DFT results

SrLa8Zr7N16 (R-3m) was studied in r2SCAN, where its heat of formation equals -1.7 eV per atom.
Within r2SCAN, Al2O3 (R-3m) is found to have a heat of formation of -3.0 eV per atom. In the lab, Al2O3 (phase not stated) shows a formation enthalpy of -1676 kJ/mol (298.15 K).
Within r2SCAN, B1 HfN is found to have a heat of formation of -1.9 eV per atom. In experiments on HfN (Fm-3m), the formation enthalpy is -88.2 kcal/mol (B1, 298 K).
Within r2SCAN, monoclinic O4 Pt1 S1 (C2/c) is found to have a heat of formation of -1.0 eV per atom.
Within r2SCAN, monoclinic Au1 Ni1 Pb3 (P2_1/m) is found to have a heat of formation of 0.0 eV per atom.
Within HSE06, orthorhombic O5 Ra1 Si2 (Pnma) is found to have a heat of formation of -3.0 eV per atom.
triclinic Be1 Cd5 K12 Te11 (P1) was studied in r2SCAN+rVV10, where its heat of formation equals -1.0 eV per atom.
Within r2SCAN, orthorhombic Ba1 Cs1 Ge4 Sr2 (Pmmn) is found to have a heat of formation of -0.6 eV per atom.
monoclinic N7 Sc5 Ti4 (C2/m) was studied in LDA, where its heat of formation equals -2.0 eV per atom.
Ni4FeO5 (I4/m) was studied in r2SCAN, where its heat of formation equals -1.2 eV per atom.
Within r2SCAN+rVV10, hexagonal Ni6 P2 S1 (P-62m) is found to have a heat of formation of -0.3 eV per atom.
tetragonal Cs1 Ge4 Ir4 La1 (P4/nmm) was studied in PBEsol, where its heat of formation equals -0.5 eV per atom.
Within r2SCAN, triclinic Be1 O88 Sr7 Ta32 (P1) is found to have a heat of formation of -3.2 eV per atom.
Within r2SCAN, cubic Ba6 O9 S1 Si2 (Fm-3m) is found to have a heat of formation of -3.0 eV per atom.
Within r2SCAN, tetragonal Al13 Ti4 Zr3 (P4/mmm) is found to have a heat of formation of -0.5 eV per atom.
triclinic Hf2 Ir2 Rh5 Sb7 Ta4 (P1) was studied in r2SCAN, where its heat of formation equals -0.7 eV per atom.
orthorhombic As4 Cs1 K3 Si2 (Pmma) was studied in r2SCAN+rVV10, where its heat of formation equals -0.5 eV per atom.
Within r2SCAN+rVV10, monoclinic P2 S6 Zn2 (C2/c) is found to have a heat of formation of -0.5 eV per atom.
Within r2SCANh, rhombohedral Be2 N2 Zn1 (R-3m) is found to have a heat of formation of -0.7 eV per atom.
Within r2SCAN, KHf4Ta5C8Sb2 (R-3m) is found to have a heat of formation of -0.7 eV per atom.
Within r2SCAN, monoclinic As2 O7 Zr1 (P2_1) is found to have a heat of formation of -2.0 eV per atom.
Within r2SCAN, orthorhombic Ba2 Ni1 P2 Rh1 (Cmc2_1) is found to have a heat of formation of -1.1 eV per atom.
Within r2SCAN+rVV10, monoclinic F5 O7 Rb1 W3 (C2/m) is found to have a heat of formation of -2.6 eV per atom.
Within r2SCAN+rVV10, rhombohedral Ca3 In3 S8 Sc8 Se8 (R-3m) is found to have a heat of formation of -1.9 eV per atom.